First-principles data

Q: What does rev-vdW-DF2 give for solid Os(C7H8)(C6H8) (C7H8 has SMILES Cc1ccccc1, C6H8 has SMILES C1=CCCC=C1) (molecular solid, P1̄, 2 f.u. per primitive cell, assumed isostructural with the ruthenium analogue) (remark: this method missed its lab check on differences between like compounds)?
A: The zero-point energy difference (gas − solid) is -4.0 kJ mol⁻¹.

Q: What does transition-state theory with Eckart tunneling on ωB97M-V//ωB97X-D3(BJ) give for the gas-phase abstraction Zn(C2H5)2 + OH → Zn(CH3CH)(C2H5) + H2O (remark: in ωB97M-V at 300 °C it's limited by collisions, so only an upper bound; overstated, as the saddle lies below the reactants)?
A: The log10 of the high-pressure-limit rate constant (cm³ molecule⁻¹ s⁻¹) at 100 °C is -9.2, the log10 of the high-pressure-limit rate constant (cm³ molecule⁻¹ s⁻¹) at 200 °C is -9.2, the log10 of the high-pressure-limit rate constant (cm³ molecule⁻¹ s⁻¹) at 300 °C is -9.2 and the log10 of the high-pressure-limit rate constant (cm³ molecule⁻¹ s⁻¹) at 400 °C is -9.3.

Task: estimate the rev-vdW-DF2 on r2SCAN+rVV10 geometries result for a single Ag atom on free-standing graphene with an N-doped divacancy (4 rim C atoms replaced by N) (remark: not checked against measurements; leaving the opening costs more).
Answer: through-sheet diffusion barrier from where the atom lands 0.14 eV and permeation barrier across the sheet, referenced to the lowest-energy site 0.15 eV

Task: estimate the r2SCAN + Boltzmann transport with a constant mean free path result for AlYGe (Cmcm) (r2SCAN-relaxed structure, a < c < b) (remark: this method missed its lab check; a component's sign depends on the scattering that is assumed; so anisotropic that a polycrystal's value can lie far from the mean).
Answer: ordinary RH at 295 K (H ∥ a, low-field limit, negative if electron-like) 0.752 ×10⁻¹⁰ m³/C, ordinary RH (B ∥ b, B → 0, 295 K) 0.382 ×10⁻¹⁰ m³/C, weak-field ordinary Hall constant at 295 K for a c-axis field (positive if hole-like) 10.9 ×10⁻¹⁰ m³/C and ordinary ⟨RH⟩ (295 K, B → 0, orientation average) 4.03 ×10⁻¹⁰ m³/C

Task: estimate the HSE result for the point defect Ce_Ti in anatase TiO₂ (I4₁/amd) (remark: less sure for a partly filled d or f shell; a charge may not be stable; the carriers may be the host's own; the host's gap is unsure; not checked against measurements).
Answer: transition level (+3/+4) above Ev 0.27 eV and transition level (+3/+4) below Ec 3.41 eV

Task: estimate the r2SCAN ΔSCF on r2SCAN+rVV10 geometries result for an N atom (bonded to H and 2 C) of intact adsorbed imidazole on amorphous Al₂O₃ surface at a coverage of 7.2 OH per nm² (adsorbate coverage of 0.90 per nm²) (remark: not checked against measurements; one small patch, and a learned potential made the glass; the surface is metastable, as it has a lower form).
Answer: core-level N 1s binding-energy shift (relative to N bonded to H and 2 C in gaseous imidazole) 0.68 eV, initial-state part of the N 1s shift (relative to N bonded to H and 2 C in gaseous imidazole) 1.53 eV and final-state (screening) part of the N 1s shift (relative to N bonded to H and 2 C in gaseous imidazole) -0.85 eV

Task: estimate the r²SCAN result for a Ga atom (neighbours O at 1.84, 1.85, 1.87 and 1.87 Å; nearest metal Zn at 2.80 Å; 5.1 Å from the defect) at an O vacancy (charge +1; the missing O was bonded to 3 Ga; nearest metals Ga at 2.0 Å, Ga at 2.4 Å, Ga at 2.5 Å, Ga at 3.1 Å and Zn at 3.5 Å) in amorphous Ga-Zn-O with Ga:Zn = 5:1 (remark: not checked against measurements; a learned potential made the glass; this method's Ga and In couplings were 30 to 70% too small in two measured radicals; the isotropic part lacks core polarization; this form is never the stable one in HSE06).
Answer: A_iso(⁶⁹Ga) 111 MHz, ⁶⁹Ga hyperfine tensor principal component with the smallest absolute value 107 MHz, ⁶⁹Ga hyperfine principal value (intermediate in magnitude) 108 MHz and principal value of A(⁶⁹Ga) with the largest magnitude 117 MHz

Task: estimate the RPBE//r2SCAN+rVV10 result for the reaction Cu* + 2 Cl* + H2(g) → Cu vacancy + CuHCl(g) + HCl(g) at a top Cu atom (originally bonded to 4 Cl) on (001) CuCl₂ (in-plane supercell area: 1.67 nm2) (remark: r2SCAN+rVV10 missed its lab check on which materials etch; a lower magnetic state may exist; its electronic state is in doubt).
Answer: energy of the overall reaction per atom removed 2.40 eV

Task: estimate the r2SCAN ΔSCF on r2SCAN+rVV10 geometries result for a C atom (bonded to 2 H, C and Si) of intact adsorbed Si(nPr)Cl3 on clean (100)-oriented TiN surface (adsorbate coverage of 0.86 per nm²) (remark: its lab check passed, but had no case like this; at best metastable, as a reacted form is lower; a bond of the surface opens; the hole is probably overscreened in this small cell).
Answer: BE(C 1s) relative to the Fermi edge with single-line experimental calibration 285.12 eV

Q: What does B3LYP-D4/C-PCM give for the second transition state in the aqueous cleavage of the Si-O bond of Si(OH)2-O in the ring Si(OH)2O(SiH2O)3 (a cluster model of SiO2) by HF (3 further explicit waters, etchant at 1 mol/L, associative path; at this point: H transfer)?
A: The length of the Si–O bond to the leaving group is 1.870 Å and the imaginary frequency (absolute value) is 550 1/cm.

Q: What does r2SCAN+rVV10 give for the etch step *WOF2 + *F → WOF3(g) (the W is an adatom, and takes F from the terrace) on W(110) with 3.5 F per nm² on its terrace (1.13 nm² cell) (remark: not checked against measurements)?
A: The reaction energy with the products still adsorbed is 0.02 eV and the reaction energy to the adsorbed product in its most stable configuration found is -0.09 eV.

Q: What does transition-state theory on r2SCAN+rVV10 give for the reaction SiH2(NEt2)2 → SiH(NEt2)2* + H* (SiH2(NEt2)2 = bis(diethylamino)silane) at a full inhibitor layer of aniline (bound by aniline → C6H6N* + ½ H2; 1.9 per nm²), less one molecule per cell, on clean ruthenium (0001) surface (1.57 nm² surface unit cell, gas-phase pressure of 10 Pa) (remark: not checked against measurements; from a constrained structure, not a true saddle; with estimated vibrations)?
A: The base-10 logarithm of the reverse rate coefficient in s⁻¹ at 250 °C is 11.1 and the log10 of the probability of reaction per gas-surface collision at 250 °C is 0.0.

Task: estimate the RPBE on rescaled r2SCAN geometries result for a free-standing [001] nanowire (d = 1.28 nm) of MoSi₂ (I4/mmm) (75 atoms per unit cell, composition Mo₂₅Si₅₀, T = 300 K, transport along the wire axis) (remark: not checked against measurements; functionals differ widely on its moments; its moments gain little, and may vanish with more k-points; the k-mesh may miscount a channel).
Answer: ballistic conductance 6.14 G₀, area-normalized ballistic conductance 0.365 ×10¹⁵ S/m², area-normalized ballistic conductance relative to bulk 2.80 and σ/σ_bulk (same constant τ) 1.73

Task: estimate the LAK on r2SCAN geometries result for a Ga atom (bonded to 4 O; to 5 O without the defect; 2.32 Å from the defect) at an O vacancy (charge +2; the missing O was bonded to 2 In and 1 Ga; nearest metals In at 2.2 Å, Ga at 2.3 Å, In at 2.6 Å, In at 3.0 Å and Ga at 3.4 Å) in amorphous In-Ga-Zn oxide (In:Ga:Zn = 3:2:1) (remark: such values missed their lab check; a learned potential made the glass).
Answer: ⁷¹Ga quadrupole coupling constant (C_Q) -12.2 MHz

Q: What does HSE06 on r2SCAN geometries give for an In atom (neighbours O at 2.07, 2.14, 2.18, 2.20, 2.32 and 2.52 Å; nearest metal Ga at 3.00 Å; 4.19 Å from the defect) at an O vacancy (charge +1; the missing O was bonded to 1 In and 3 Ga; nearest metals In at 2.0 Å, Ga at 2.1 Å, Ga at 2.2 Å, Ga at 2.4 Å and Ga at 3.1 Å) in amorphous In-Ga-O with In:Ga = 1:2 (remark: a learned potential made the glass; this form is never the stable one in HSE06)?
A: The l = 0 component of the spin population in the atom's PAW augmentation sphere is 0.003 electrons, the p component of the local spin magnetization in the PAW sphere is 0.002 electrons and the d-projected spin population within the atomic PAW sphere is 0.001 electrons.

Task: estimate the RPBE//r2SCAN+rVV10 result for the removal of one surface atom as SiH2(g) on 4H-SiC(0001), with one H on each top Si atom, after adsorbing 6.1 H per nm² (in-plane supercell area: 0.98 nm2) (remark: not checked against measurements; a rebuilt layer, which a real surface needn't reach; an upper bound; on the hexagonally stacked one of this polytype's two terraces).
Answer: minimum removal energy over the sites sampled, any ligands coming from the surface 3.05 eV